Computed values

Hf3TiSe8, Br substituting for Se (site 1 of 4) in a sheet, 1 in 24; PBEsol; vacuum work function 5.09 eV
GaW4S8 (0 0 1) [F-43m], 4.9 Å thick film; PW91; vacuum work function 4.42 eV
NiPd3 (0 0 1) [C2/c], 6.6 Å thick film; r2SCAN; vacuum work function 4.99 eV
Ge4Se3S, Sb substituting for S in a sheet, 1 in 4; HSE06; vacuum work function 4.70 eV
Ag3Au (11-20) [R-3m], 4.3 Å thick film; LDA; vacuum work function 4.68 eV
Al2NiPt (1 0 0) [Pmn2_1], 8.3 Å thick film; PBE; vacuum work function 4.74 eV
VTaSnS6 [P312], two-dimensional (2D) nanosheet, 1 layer thick; r2SCAN (remark: doubtful); vacuum work function 5.87 eV
AlZnV2 (1 1 0) [P4/mmm], 5.5 Å thick film; PBE; vacuum work function 3.70 eV
YCI, N substituting for C in a sheet, 12.5% N; r2SCAN (remark: doubtful); vacuum work function 4.41 eV
CoMn (11-20) [P-6m2], 3.7 Å thick film; PBEsol (remark: doubtful); vacuum work function 4.67 eV
MoTaSe4 [Pmmn], two-dimensional (2D) nanosheet, 2 ML; optB88-vdW; vacuum work function 5.59 eV
Zr3MoC4 [C2/m], (010) surface, 6.5 Å film; PBEsol; vacuum work function 3.61 eV